Calculated properties

trigonal Ge1 Sn1 Te3 (P-31m), neutral antisite tellurium on the tin sublattice, 30-atom simulation cell by HSE12 → DOS within ~0.4 eV of E_F 0.208 states/eV per atom